DFT results

Task: estimate the r2SCAN+D4 result for Sb2TeSe2 (R-3m, #166).
Answer: ΔEf -0.2 eV per atom

Q: What does r2SCAN give for LiScSiO4 (C2/m)?
A: The net magnetic moment μ is 0.0 Bohr magnetons per atom.

Task: estimate the r2SCAN result for LuMn6Al6 (Imm2).
Answer: net magnetic moment μ 0.0 Bohr magnetons per atom

Q: What does r2SCAN give for BeF2 (I-42d, #122)?
A: The modulus of elasticity in shear is 16.1 GPa and the Young modulus is 34 GPa.